Simulation summary

Calculations on an H atom (of a hydroxyl; nearest O at 0.967 and 2.29 Å; its O has Ga at 1.99 Å (which has 5 O), Ga at 2.18 Å (6 O), In at 2.25 Å (6 O)) at interstitial H (charge -1; as a hydroxyl; nearest metals Ga at 2.4 Å, Ga at 2.7 Å, In at 2.7 Å, Ga at 2.8 Å and In at 3.2 Å) in a-InGaO (In:Ga = 1:5) with LAK on r2SCAN geometries (remark: such values missed their lab check, which had only other elements; a learned potential made the glass; it may ionize in a larger cell; metals trap two of the electrons, and in HSE06 such forms are almost never as stable as charge +1) yield a C_Q (e²qQ/h) of ²H of 0.299 MHz and an asymmetry parameter η of the electric field gradient tensor of 0.03. Calculations on Sn migration by the interstitial mechanism in Ti3SiC2 (space group P63/mmc) with r²SCAN (remark: not checked against measurements) yield an in-plane migration barrier, (001) plane of 1.38 eV and a transition-state solution energy of Sn, highest saddle, vs. elemental bulk Sn of 2.88 eV. With PBEsol on r2SCAN geometries, we obtain for Co_{Ti} in titanium silicide TiSi (space group Pnma) (remark: not checked against measurements) a defect formation energy of dissolved Co, chemical potentials fixed by bulk Co and bulk Ti of 2.31 eV. Calculations on the etch step (*Si)(*SiH)2SiI + HI(g) → (*SiH)2SiI2 + *SiH (HI breaking the Si-Si back bond) on H-Si(110) surface with each top Si atom singly terminated (1.25 nm² surface cell) with transition-state theory on RPBE//r2SCAN+rVV10 (remark: r2SCAN+rVV10 missed its lab check on barriers) yield a log base 10 of the number of barrier crossings per second per open site from the gas at 25 °C and 1 Torr of -41.8, a log base 10 of the number of barrier crossings per second per open site from the gas at 250 °C and 1 Torr of -22.5 and a log base 10 of the number of barrier crossings per second per open site from the gas at 600 °C and 1 Torr of -12.1. Calculations on a C atom (in a molecule with no bond to the surface; bonded to 3 H and Si; one of 3 alike) of intact adsorbed trimethyl(pyrrolidino)silane on (101) surface of α-cristobalite SiO2 with a single-silanol density of 4.9 nm⁻² (coverage 0.61 × 10¹⁴ cm⁻²) with HSE06 ΔSCF on r2SCAN+rVV10 geometries (remark: not checked against measurements) yield a core-level C 1s binding-energy shift (relative to C bonded to 3 H and Si in gaseous SiMe3(NC4H8)) of 0.05 eV. Calculations on an O atom (bonded to 3 Ga at 1.86 to 1.88 Å) in a-In–Ga–Zn–O with cation ratio In:Ga:Zn = 1:4:1 (quenched structure 3, no defects) with r²SCAN (remark: such values missed their lab check; a learned potential made the glass) yield a ¹⁷O QCC (C_Q) of 5.15 MHz and an asymmetry parameter η of the electric field gradient tensor of 0.28. Calculations on Ca on Al's site next to Zr on Al's site in wurtzite AlN (space group P63mc) (charge +1, spin 1/2, about C1 symmetry, nucleus: Ca with 5 N at 2.16 to 2.76 Å, part of the defect, 2.19 Å from the atom with the most spin) with r2SCAN on HSE06 geometries (remark: the isotropic part lacks core polarization) yield a ⁴³Ca Fermi-contact hyperfine constant of -10.1 MHz and an anisotropic ⁴³Ca hyperfine constant b (A∥ = a + 2b) of -9.16 MHz. Calculations on C on O's site next to Ti on Zr's site in monoclinic ZrO2 (space group P21/c) (charge +1, spin 1/2, on the O site with 3 Zr at a mean 2.09 Å, about C1 symmetry, nucleus: Ti with 1 C at 1.97 Å and 6 O at 1.98 to 2.28 Å, part of the defect, 1.97 Å from the atom with the most spin) with HSE (remark: transition-metal guests' couplings missed their lab check; this charge is never the stable one; the orbital term is left out, and may be large) yield a dipolar hyperfine constant T for ⁴⁷Ti (A∥ = a_iso + 2T) of 2.46 MHz. With r²SCAN, we obtain for Ga on Ge's site next to interstitial F in diamond-cubic Ge (space group Fd-3m) (at the measured lattice, charge 0, atom: F with 1 Ge at 1.86 Å and 1 Ga at 1.93 Å, part of the defect) a ground-state q_Bader(F) of -0.78 e. Calculations on Sc_{Hf}–Cu_{i} in baddeleyite-type HfO2 (charge +1, spin 1/2, about C1 symmetry, nucleus: Cu with 4 O at 1.90 to 1.93 Å, 1 Sc at 2.51 Å and 1 Hf at 2.59 Å, part of the defect and with the most spin) with HSE (remark: transition-metal guests' couplings missed their lab check; the orbital term is left out, and may be large) yield a ⁶³Cu anisotropic hyperfine constant b (A∥ = a + 2b) of -261 MHz. With r2SCAN+rVV10, we obtain for a free-standing (110) film of 6 cation layers cut from rutile (P42/mnm) TiO2 (2×1 cell, bare, doped with 1 Ce for Ti per 38 Å² cell, dopants in the second cation layer) (remark: not checked against measurements) a solution energy (taking up fluorite CeO2 and giving off rutile TiO2) of 2.112 eV per Ce and a Δ(E_vac,near − E_vac,far) on doping (faces near to and far from the dopants) of 0.40 eV. With r2SCAN+rVV10, we obtain for the band of the rock of CH2 bonded to C and Zn (mixed with the rock of CH3 bonded to C; one mode per cell) at the reacting site before the step O-H* + O-ZnEt* → (O)2Zn* + C2H6 (earlier: ZnEt2 binds at O-H and loses Et as C2H6) on amorphous InGaZnO4 with a surface OH density of 6.9 nm⁻² (cell area 1.2 nm²) (remark: not checked against measurements; one small patch, and a learned potential made the glass) an IR intensity per cell from the dynamic dipole normal to the surface of 0.3 km/mol. Calculations on the reaction P=O + HCl → P(Cl)-OH of one molecule with one P=O bond in borophosphosilicate glass with three B and two P to 14 Si (modelled as Si28B6P4O75) (at one 1.45 Å bond picked as typical, with the attacked P bonded to O at 1.45, O at 1.56, O at 1.56 and O at 1.58 Å, and the double bond's O to 1 P) with rev-vdW-DF2 on r2SCAN+rVV10 geometries (remark: barely checked against measurements; the glass is a bond-switching model; probably about 0.2 eV too low, to judge by coupled cluster on molecules; includes a lasting rearrangement of the glass) yield an energy of the activated complex relative to the free gas and the bare glass of 0.86 eV. Calculations on B_{N}–N_{B} in h-BN (space group P63/mmc) (at the measured lattice, charge +1, spin 1/2, about Cs symmetry, nucleus: N with 3 B at 1.41 to 1.46 Å, 2.92 Å from the atom with the most spin) with HSE yield a ¹⁴N Fermi contact hyperfine constant of 2.48 MHz, a ¹⁴N dipolar HFCC A_dip (A∥ = A_iso + 2A_dip) of 3.21 MHz, a C_Q(¹⁴N) of -1.01 MHz, a η_Q of 0.02, a net unpaired spin inside the atomic Voronoi polyhedron of 0.061 electrons and an atomic s spin population ρ_s (PAW sphere) of 0.002 electrons. With LAK on r2SCAN geometries, we obtain for an H atom (neighbours Ga at 1.69 Å (which has 3 O), Zn at 1.85 Å (3 O), Zn at 1.92 Å (3 O); nearest O at 2.55 and 2.73 Å) at an O vacancy with one H 3.4 Å away (charge 0; as H on metal; the missing O was bonded to 1 Ga and 3 Zn; the metals nearest to the vacant site are Zn at 1.8 Å, Ga at 1.8 Å, Zn at 2.9 Å, Zn at 3.4 Å and Zn at 3.4 Å) in amorphous In-Ga-Zn oxide (In:Ga:Zn = 1:1:2) (remark: not checked against measurements; a learned potential made the glass; this form is never the stable one in HSE06) an A_iso(¹H) of 3.5 MHz, a ¹H A-tensor principal value (smallest by absolute value) of 2.3 MHz, a principal ¹H hyperfine coupling constant of intermediate magnitude of 2.6 MHz and a ¹H hyperfine interaction along the principal axis of strongest coupling of 5.7 MHz. With DD-PBE0 on HSE06 geometries, we obtain for F_{O}–F_{O} in alpha-Al2O3 (charge +1, spin 1/2, about C2 symmetry, nucleus: O with 4 Al at 1.86 to 1.99 Å, 1.99 Å from the atom with the most spin) (remark: this charge is never the stable one) a ¹⁷O isotropic hyperfine coupling constant of -169 MHz, an anisotropic ¹⁷O hyperfine coupling constant b (A∥ = a + 2b) of -13.4 MHz, a ¹⁷O quadrupole coupling constant of 2.08 MHz and a net unpaired spin inside the atomic Voronoi polyhedron of 0.101 electrons.